DFT results

Ba2Bi2NiTe2O12 in R-3; r²SCAN; energy of formation: -1.75 eV per atom
Ba3V2O8 in R-3m, substitutional Lu impurity at the vanadium site, 1/4 substitution; GGA-PBEsol; substitution energy: 4.87 eV